Computed values

We ran r2SCAN on BaPd2InAl [P4/nmm] and found that its distance between the nearest palladium and aluminum atoms is 2.57 Å, its distance between the nearest palladium and indium atoms is 2.81 Å and its distance between the nearest barium and palladium atoms is 3.42 Å.